Calculated properties

Compound; Case; Functional; Remark; Mean rate of pure mass-difference scattering of phonons by defects at 1.5 THz [ns⁻¹]; Mean rate of pure mass-difference scattering of phonons by defects at 2 THz [ns⁻¹]; Mean rate of pure mass-difference scattering of phonons by defects at 3 THz [ns⁻¹]; Mean rate of pure mass-difference scattering of phonons by defects at 4 THz [ns⁻¹]
ZnO; Ga_Zn center, charge +1, no free-carrier scattering, 1e20 defects/cm³; r²SCAN + T-matrix and Boltzmann transport; this method missed its lab check on dopants that give free carriers; 0.0046; 0.018; 0.25; 0.33